Computed values

DFT-r2SCAN predicts that the (100) facet of calcium platinum silicide CaPtSi3 (I4mm, tetragonal) (CaPtSi3-terminated, with CaPtSi3 beneath) has a mean in-plane tensile surface stress of 1.5 N/m. DFT-r2SCAN gives the (150) facet of cerium manganese silicide CeMnSi2 (Cmcm, orthorhombic) (Mn-terminated, with 2 Si beneath) a mean in-plane tensile surface stress of 0.7 N/m. DFT-r2SCAN gives the (001) facet of CaIrIn2Ga2 intermetallic (Pmma, orthorhombic) (Ca-terminated, with 2 In beneath) a mean in-plane tensile surface stress of 0.9 N/m. DFT-r2SCAN predicts that the (001) facet of yttrium palladium silicide YPdSi2 (Pnma, orthorhombic) (Si-terminated, with Y beneath) has a mean in-plane tensile surface stress of 1.0 N/m. DFT-r2SCAN predicts that the (001) facet of Ba2Pt2Ag intermetallic (Immm, orthorhombic) (Ba-terminated, with Pt2Ag beneath) has a mean in-plane tensile surface stress of 2.1 N/m. DFT-r2SCAN predicts that the (100) facet of aluminum titanium nitride AlTiN2 (P4/mmm, tetragonal) (terminated by half a layer of AlN, with TiN beneath) has a mean in-plane tensile surface stress of 0.6 N/m. r2SCAN+rVV10 gives the (100) surface of La3Te4 (I-43d) (ending in half a plane of La over 2 Te) a mean in-plane tensile surface stress of 0.6 N/m. DFT-r2SCAN predicts that a CaSe2O5(001) slab (Pbca, orthorhombic) (O-terminated, with O beneath) has a mean in-plane tensile surface stress of -0.2 N/m.